Compound, Space group, Theory, Bulk modulus B [GPa]
BePbPAs, I212121, r2SCAN, 65
MoMnAl, I4mm, HSE06, 212
EuAgSF, P4/nmm, PBEsol, 74
Rb2SrOsO6, Fm-3m, SevenNet-l3i5+D3(BJ) (machine-learned potential), 71